DFT results

| formula | space group | functional | rigidity modulus [GPa] | Young modulus [GPa] | Poisson coefficient | mass density [g/cm³] | B [GPa] | universal elastic anisotropy index |
|---|---|---|---|---|---|---|---|---|
| RhMgAs | P-62m, No. 189 | r2SCAN meta-GGA | 41.7 | 113 | 0.36 | 7.00 | 132 | 1.8 |